Computed values

formula, space group, system, theory, remark, smallest-magnitude principal value of the ³¹P hyperfine tensor [MHz], middle principal phosphorus-31 HFC value by magnitude [MHz], largest-magnitude principal value of the ³¹P hyperfine tensor [MHz]
zinc-blende GaP, F-43m, "Si on P's site, charge 0, spin 1/2, about Cs symmetry, nucleus: P with 4 Ga at 2.36 to 2.37 Å, 3.88 Å from the atom with the most spin, mean of 2 alike", HSE06, probably depends on the cell's size; sensitive to the k-mesh; the isotropic part lacks core polarization, -2.97, -4.82, 60.2